## Zr11Co4Al9 (space group Cmmm)
DFT (r2SCAN) results
energy of the lowest competing magnetic order relative to the lowest altermagnetic order: 1.7 meV per magnetic atom

## TaV5Pt2 (space group P-4m2)
DFT (r2SCAN) results
energy of the lowest competing magnetic order relative to the lowest altermagnetic order: 18 meV per magnetic atom